Task: estimate the HSE06 result for the (Ta_Hf–Lu_Hf) defect complex in monoclinic HfO2 (ground-state configuration in each charge state) (remark: the supercell may bias an open shell's anisotropy; its two charges lie on unlike sites or axes; not checked against measurements).
Answer: Fermi level above EV at which the stable charge state changes between 0 and -1, for a hydrostatic volume change of -1.5% 4.839 eV, Fermi level above EV at which the stable charge state changes between 0 and -1, for a hydrostatic volume change of +1.5% 4.754 eV, Fermi level above EV at which the stable charge state changes between 0 and -1, with -2% biaxial strain in the (001) plane 4.943 eV, Fermi level above EV at which the stable charge state changes between 0 and -1, with +2% biaxial strain in the (001) plane 4.675 eV, CTL (0/-1) referenced to the valence band edge at -1% strain, uniaxial loading along [100] 4.841 eV and CTL (0/-1) referenced to the valence band edge at +1% strain, uniaxial loading along [100] 4.733 eV

Task: estimate the r²SCAN result for vacancy-mediated Ag diffusion in CMo (space group P-6m2) (substitutional on the C site, paired with V_C) (remark: this method missed its lab check; an upper bound).
Answer: activation energy for diffusion with a frozen-in vacancy concentration 2.21 eV

Task: estimate the HSE06 on r²SCAN geometries result for an O atom (neighbours Ga at 1.83 Å (which has 4 O), Zn at 1.93 Å (4 O), In at 2.14 Å (4 O); 2.96 Å from the defect) at an O vacancy holding one H (charge 0; as H on metal; the missing O was bonded to 2 In and 2 Zn; nearest metals Zn at 1.7 Å, Zn at 1.8 Å, Ga at 2.7 Å, In at 2.7 Å and Ga at 3.3 Å) in melt-quenched amorphous InGaZnO4 (quench rate 270 K/ps) (remark: a learned potential made the glass; it may ionize in a larger cell; this form is never the stable one in HSE06).
Answer: s-orbital spin population in the atom's PAW sphere 0.015 electrons and atomic p spin population (PAW sphere) 0.094 electrons

Q: What does HSE06-D3(BJ)//r²SCAN+rVV10 with a ωB97M-V cluster correction give for the reaction O-InMe2* + tBuOH → O-InMe(OtBu)* + CH4 (co-reactant's ligand exchange; following O-H* + InMe3 → O-InMe2* + CH4; the grafted In is bonded to one O and one OH of the surface) on hydroxylated α-cristobalite SiO2(101) (single silanols, 4.9 OH/nm²) (simulation cell of area 1.63 nm²) (remark: r2SCAN+rVV10 missed its lab check on barriers)?
A: The barrier height ΔE‡ referenced to the adsorbed reactant state is 1.36 eV, the energy of the activated complex with the isolated reactants taken as zero is 0.33 eV and the reverse energy barrier from the product state before desorption is 1.56 eV.

Q: What does harmonic transition-state theory on r²SCAN+rVV10//rev-vdW-DF2 give for the reaction Si(CH3)3(N(C(CH3)(NCH3))(CH3))* → Me-amd* + Si(CH3)3* on Ni(111) (Me-amd: N,N'-dimethylacetamidinate) (remark: the same calculation in rev-vdW-DF2 missed its lab check on barriers)?
A: The log10 of the forward rate constant in s⁻¹ at 200 °C is 2.4, the log10 of the forward rate constant in s⁻¹ at 300 °C is 4.2, the log10 of the forward rate constant in s⁻¹ at 400 °C is 5.6, the log10(k_rev/s⁻¹) at 300 °C, per site at unit coverages is -3.5 and the log10 of the reactive sticking coefficient at 300 °C is -1.2.

Task: estimate the ωB97M-V//ωB97X-D3(BJ) result for the pre-reaction complex of the gas-phase ligand exchange HfHI3 + BH3 → HfH2I2 + BH2I (singlet state) (remark: not checked against measurements).
Answer: enthalpy change from the free reactants at 298 K -215.9 kJ/mol

Q: What does ωB97M-V//r²SCAN+rVV10 give for the reaction AlI* + F* + HI(g) → AlI2* + HF(g) at a top Al atom (originally bonded to 5 F) on α-AlF3, (11-20) surface (cell area 1.39 nm²) (remark: not checked against measurements; a state may be metastable)?
A: The reaction energy for uptake of the ligand is 0.90 eV.

Task: estimate the RPBE on rescaled r²SCAN geometries result for H migration by the interstitial mechanism in Ta4N3 (space group I4/mmm) (remark: not checked against measurements).
Answer: energy barrier to diffusion parallel to the (001) plane uncorrected for zero-point vibrations 2.78 eV and ZPE-corrected (001) in-plane migration barrier (ZPE from r2SCAN) 2.87 eV

Task: estimate the RPBE ΔSCF on r²SCAN+rVV10 geometries result for a surface Ni atom (bonded to 4 Si, and to Zr of the adsorbate; 0.1 Å below the adsorbate-free surface's top heavy atom) beside intact adsorbed Zr(NEtMe)4 on clean NiSi(010) slab (Miller indices referred to the Pnma cell with b shortest) (adsorbed at a surface density of 0.44 × 10¹⁴ per cm²) (remark: its lab check passed, but had no case like this; the thin slab distorts; the surface is metastable, as it has a lower form; partly dissociated, with a bond stretched by over 18%).
Answer: Ni 2p3/2 chemical shift referenced to the substrate's own Ni 2p3/2 line -0.62 eV

Q: What does r²SCAN give for a C dangling bond (backed by three C, a C on a Si site of the top layer) near the interface of SiO2 on the polar faces of 4H-SiC (model 4) (0.9 Å into the 4H-SiC from interface 1, the Si face, (0001), of 4H-SiC against SiO2, total charge -1, reaction: C-H → bare C + H in a nearby bond) (remark: one path at one site in one model; the bonds that change differ from those named; the products have a lower arrangement; the same calculation in HSE06 missed its lab check)?
A: The reverse barrier is 1.21 eV.

Task: estimate the r²SCAN result for the (V_P–N_P) defect complex in cubic GaP (charge state +3) (remark: such values missed their lab check, which had only other elements; one k-point can split like atoms by about 0.3 eV).
Answer: initial-state ΔBE(Ga 2p) vs. defect-free crystal (single atom at r = 4.6 Å from defect center) 1.45 eV, initial-state P 2p core-level binding-energy shift relative to the perfect crystal, averaged over 4 atoms 5.0 Å from the defect center 0.59 eV and initial-state ΔBE(P 2p) vs. defect-free crystal (single atom at r = 5.7 Å from defect center) 0.55 eV

Q: What does rev-vdW-DF2 give for an ordered monolayer of the alkyne C8H6 (Ge-H* + R-C≡CH → Ge-CH=CHR*, R = phenyl) on hydrogen-terminated germanium (111) surface with a single hydrogen atom on every outermost germanium atom (remark: this kind of calculation missed its lab check)?
A: The most favorable packing density by energy per molecule (3.61 or 4.81) is 3.61 molecules/nm².

Q: What does binary-encounter-Bethe (BEB) theory on G0W0 levels//ωB97X-D3(BJ) give for gaseous SnH2Br (name: bromodihydridotin) (remark: this method missed its lab check)?
A: The maximum total ionisation cross section by electron impact is 9.80 Å².

Task: estimate the r²SCAN result for vacancy-mediated Be diffusion in NiSi2 (space group Fm-3m) (substitutional on the Si site, paired with V_Si).
Answer: net atomic charge of Be from Bader analysis, lowest-energy state 1.57 e, μ(Be) in the lowest-energy state 0 μB, relaxation volume Ω_rel of the lowest-energy state -16.0 Å³, nearest beryllium-nickel separation in the lowest-energy state 2.36 Å and nearest beryllium-silicon separation in the lowest-energy state 2.61 Å

Q: What does r²SCAN+rVV10 give for the reaction O-AlEt2* + H2O → O-AlEt(OH)* + C2H6 (co-reactant's ligand exchange; following O-H* + AlEt3 → O-AlEt2* + C2H6; the grafted Al is bonded to one O and one OH of the surface) on hexagonal La2O3(0001) hydroxylated to 10.0 OH/nm² (surface supercell of 1.20 nm²)?
A: The change in the pre-reaction adsorption energy on including ZPE is 0.11 eV and the zero-point vibrational contribution to the energy of reaction, from isolated reactants to isolated products is 0.06 eV.

Task: estimate the r²SCAN+rVV10//rev-vdW-DF2 result for the reaction Al(C2H5)3* → Al(C2H5)2* + C2H5* on Al-terminated RuAl(100) precovered with 2.5 (EtCp) per nm² (1.61 nm² cell) (remark: the same calculation in rev-vdW-DF2 missed its lab check on clean surfaces' barriers; the barrier may be far too high, as the path may not begin at the reactant's lowest pose; the layer rearranges into a higher form than its reference, and a lower one may exist; the search may have missed a lower arrangement of the layer; no saddle, and the path may rise further).
Answer: maximum energy along the proposed reaction path, relative to the adsorbed reactant 1.34 eV

Task: estimate the r²SCAN ΔSCF on r²SCAN+rVV10 geometries result for a surface Zn atom (bonded to O and 2 F, and to O of the adsorbate; 0.3 Å below the adsorbate-free surface's top heavy atom) beside intact adsorbed acetylacetone (enol) on fluorinated wurtzite ZnO(10-10) with 11.9 F per nm² (adsorbed at a surface density of 0.75 × 10¹⁴ per cm²) (remark: its lab check passed, but had no case like this; the surface is metastable, as it has a lower form; its calibration, in a metal, may not carry over; at best metastable, as a reacted form is lower; a bond of the surface opens).
Answer: EB(Zn 2p3/2) (adsorbate-free surface E_vac = 0, calibrated to one experimental line) 1028.48 eV

Q: What does rev-vdW-DF2 give for the elementary step *H2 → 2 *H on Mo(110) in the presence of 2.3 adsorbed EtCp per nm² (A = 1.75 nm²) (remark: this method missed its lab check on clean surfaces' barriers; the saddle has no imaginary mode on a rigid slab; the saddle is mainly another motion than the bond's breaking)?
A: The transition-state energy relative to the separately adsorbed products is 1.26 eV and the energy of the activated complex relative to the reactant in the gas phase is -0.16 eV.

Q: What does HSE06 give for Zn_Al in wurtzite AlN (charge 0, spin 1/2, about C3v symmetry, nucleus: N with 4 Al at 1.89 to 1.90 Å, 2.92 Å from the atom with the most spin, mean of 3 alike)?
A: The ¹⁴N isotropic hyperfine coupling constant is 2.56 MHz, the nitrogen-14 anisotropic hyperfine parameter (A∥ − a)/2 is 2.45 MHz, the ¹⁴N NQCC is 0.27 MHz, the electric field gradient asymmetry parameter is 0.22, the local spin population from Voronoi analysis is 0.043 electrons and the s-orbital spin population in the atom's PAW sphere is 0.002 electrons.

Task: estimate the DD-PBE0 on HSE06 geometries result for Co_Hf in ordered Hf0.5Zr0.5O2 (space group Pc) (polar orthorhombic phase, Hf and Zr in alternate (001) planes, charge +1, spin 1, about C1 symmetry, nucleus: Zr with 7 O at 2.08 to 2.29 Å, 3.63 Å from the atom with the most spin) (remark: hardly checked against measurements for such a metal; a lower, rearranged state exists; the ground state is unsure; the isotropic part is numerically unsure by about 3 MHz; the isotropic part lacks core polarization).
Answer: ⁹¹Zr Fermi contact term A_iso -2.67 MHz

Task: estimate the r²SCAN ΔSCF on r²SCAN+rVV10 geometries result for an F atom (in CHF2; bonded to C; accepting an H bond from O; one of 2 alike) of reacted CF2 (turned into CHF2 (with H from the slab, on O)) on O/TiN(111) (1 ML in bulk-continuation N sites, 1/3 of the O present as OH) (adsorbed at a surface density of 1.08 × 10¹⁴ per cm²) (remark: its lab check passed, but had no case like this; an idealized termination; other products may be lower; the hole is probably overscreened in this small cell).
Answer: F 1s core-level binding energy relative to EF (calibrated against one experimental peak) 688.01 eV

Task: estimate the HSE06 result for the (Ga_Ti–Al_Ti) defect complex in rutile O2Ti (charge -1, spin 1/2, about C1 symmetry, nucleus: Ti with 6 O at 1.89 to 2.00 Å, 4.45 Å from the atom with the most spin) (remark: this charge is never the stable one).
Answer: principal titanium-47 hyperfine parameter closest to zero -0.36 MHz, intermediate-magnitude principal value of the ⁴⁷Ti hyperfine tensor -0.38 MHz, largest-magnitude principal value of the ⁴⁷Ti hyperfine tensor -0.85 MHz and core spin-polarisation contribution to the ⁴⁷Ti Fermi contact term 0.01 MHz

Q: What does binary-encounter-Bethe (BEB) theory on G0W0 levels//ωB97X-D3(BJ) give for gaseous CrO2H2 (name: dihydridodioxochromium) (remark: not checked against measurements)?
A: The total electron-impact ionization cross section Q_ion(15 eV) is 0.463 Å², the total electron-impact ionization cross section Q_ion(20 eV) is 2.00 Å², the total electron-impact ionization cross section Q_ion(30 eV) is 4.17 Å², the total electron-impact ionization cross section Q_ion(50 eV) is 6.22 Å², the total electron-impact ionization cross section Q_ion(70 eV) is 6.93 Å² and the total electron-impact ionization cross section Q_ion(100 eV) is 7.13 Å².

Q: What does r²SCAN give for a Zn atom (bonded to 5 O at 1.96 to 2.17 Å) in amorphous In-Ga-Zn oxide (In:Ga:Zn = 1:2:1) (defect-free, quenched sample 8) (remark: such values missed their lab check; a learned potential made the glass)?
A: The ⁶⁷Zn quadrupolar coupling constant C_Q is -17.6 MHz and the quadrupolar asymmetry parameter ηQ is 0.60.